[r2SCAN+rVV10] cubic CoSe2 [Pa-3]: magnetic moment = 0.33 μB/atom
[DFT (PBEsol)] NiPd6Sn [P4/mmm, no. 123]: magnetic moment = 0.00 μB/atom
[r2SCAN+rVV10] Si2O3I2 [P321, no. 150]: magnetic moment = 0.00 μB/atom
[r2SCAN+rVV10] Zn3NiS5 [Cmc21, no. 36]: magnetic moment = 0.00 μB/atom
[r2SCAN+rVV10] Cr9Te [P-3m1]: magnetic moment = 0.00 μB/atom
[r2SCAN+U+rVV10] BiCuNi2O6 [R3, no. 146]: magnetic moment = 0.20 μB/atom
[r2SCAN+U] PbMoO3 [Fd-3m, no. 227]: magnetic moment = 0.30 μB/atom
[r2SCAN+rVV10] Sr2PtI2 [P-3m1, no. 164]: magnetic moment = 0.00 μB/atom
[r2SCAN+rVV10] GeSb2O7 [C2221, no. 20]: magnetic moment = 0.00 μB/atom
[r2SCAN+rVV10] K3Mn5Al2Ge2O18 [P21]: magnetic moment = 0.00 μB/atom
[DFT (r2SCAN)] Zr2TaFe6 [P-3m1]: magnetic moment = 1.25 μB/atom
[DFT (r2SCAN)] TbFe4Si2 [Pnnm, no. 58] (remark: 4f moments left out): magnetic moment = 1.32 μB/atom
[DFT (r2SCAN)] Pt4Ge [P4/nmm, no. 129]: magnetic moment = 0.00 μB/atom
[DFT (r2SCAN)] Zr3Al2 [P42/mnm] (remark: the magnetic order is undecided): magnetic moment = 0.05 μB/atom
[DFT (r2SCAN)] Co3Pd4Be5 [P4/mmm] (remark: the magnetic order is undecided): magnetic moment = 0.44 μB/atom
[r2SCAN+rVV10] Pb3O2 [Pmmn, no. 59]: magnetic moment = 0.00 μB/atom
[DFT (PBEsol)] Co5Cu3Be8 [Pm-3m, no. 221]: magnetic moment = 0.00 μB/atom
[r2SCAN+rVV10] MgAu2S2 [I41/a, no. 88]: magnetic moment = 0.00 μB/atom
[r2SCAN+rVV10] CoSi2Bi [Immm, no. 71]: magnetic moment = 0.00 μB/atom
[DFT (r2SCAN)] ordered Ge0.25Si0.75 [C2/m, no. 12]: magnetic moment = 0.00 μB/atom
[r2SCAN+rVV10] ScAs3Se6 [P2/m, no. 10]: magnetic moment = 0.00 μB/atom
[DFT (r2SCAN)] YMo4N5 [Pm]: magnetic moment = 0.00 μB/atom
[DFT (r2SCAN)] Cu3GaO3 [P63/mmc, no. 194]: magnetic moment = 0.00 μB/atom
[DFT (r2SCAN)] CaIr5Si3 [P4/mmm, no. 123]: magnetic moment = 0.00 μB/atom
[r2SCAN+rVV10] Al2SnAs2 [R-3m, no. 166]: magnetic moment = 0.00 μB/atom
[DFT (r2SCAN)] Ca3O2Br2 [C2/m]: magnetic moment = 0.00 μB/atom
[DFT (r2SCAN)] Ca3SnO4 [P21/m, no. 11]: magnetic moment = 0.00 μB/atom
[r2SCAN+rVV10] SbOF [P21/m, no. 11]: magnetic moment = 0.00 μB/atom
[r2SCAN+rVV10] tetragonal CsN3 [I4/mcm, no. 140]: magnetic moment = 0.00 μB/atom
[DFT (r2SCAN)] In3C2 [P21/m, no. 11]: magnetic moment = 0.00 μB/atom
[r2SCAN+rVV10] RhNb2O7 [P1, no. 1]: magnetic moment = 0.00 μB/atom
[DFT (r2SCAN)] Mn2GaSi [P4/mmm, no. 123]: magnetic moment = 0.00 μB/atom